Computed values

[HSE06 with spin-orbit coupling] PbZrO4 in P2/c: excess of the least direct gap over the band gap by HSE06 with spin-orbit coupling = 0.18 eV, narrowing of HSE06's band gap by spin-orbit coupling = -0.02 eV
[rev-vdW-DF2] HfTeS in P-3m1: magnetic moment = 0.00 μB per atom
[DFT-r2SCAN] ZnBeO2(100) in Pna21: ionization energy = 6.43 eV
[DFT-r2SCAN] Al5Sb3Te3 in Pmm2: computed band gap = 1.17 eV
[r2SCAN, against HSE06's band edges] Zn8Se7S in F-43m, Cu on Zn's site: defect's acceptor level, above the valence-band top = 1.12 eV, defect's deepest level, from the nearer band edge = 1.12 eV
[DFT-HSE06] Cd4SeS3 in Pmn21: computed least direct gap = 2.04 eV
[r2SCAN+rVV10] Ac5GeTe4 in I4/m: magnetic moment = 0.00 μB per atom
[DFT-r2SCAN] TiNb4S8(0001) in P63/mmc: adsorption energy of H by r2SCAN = -0.36 eV, adsorption energy of OH by r2SCAN = -2.27 eV, adsorption energy of H less that of OH by r2SCAN = 1.91 eV